With GGA-PBEsol, we obtain for Ta3Nb2Fe (space group Cmmm) (spins alternating (001) planes) an electronic DOS in a window of about ±0.4 eV centered on the Fermi energy of 0.944 states/eV per atom, a spin polarization around the Fermi energy of 3.01 %, a maximum site-projected spin moment of 0.382 μB and a ΔE relative to the FM-initialized calculation of -1.14 meV per Fe atom.
With HSE, we obtain for Sr2PbB3P3O15 (space group C2) (+3% uniaxial strain along [100]) a calculated VBM–CBM gap of 6.58 eV.
Calculations on ordered Mg0.125Zn0.875Se (space group I-42m, tetragonal) with PET-OMat-S+D3(BJ) (machine-learned potential) yield an elastic tensor component C44 of 35.40 GPa, a Hill-averaged Poisson ratio of 0.315, a speed of sound (longitudinal, polycrystalline) of 4.344 km/s, a polycrystalline transverse sound velocity of 2.256 km/s and a Debye temperature from elastic constants of 264.1 K.
Calculations on chalcopyrite BeCN2 (space group I-42d, tetragonal) with MACE-MPA-0 (machine-learned potential) yield a VRH shear modulus G of 226.8 GPa, a VRH-averaged elastic modulus E of 537.9 GPa, an elastic tensor component C11 of 554.7 GPa, an elastic tensor component C12 of 116.9 GPa, an elastic tensor component C13 of 204.4 GPa and an elastic tensor component C33 of 411.3 GPa.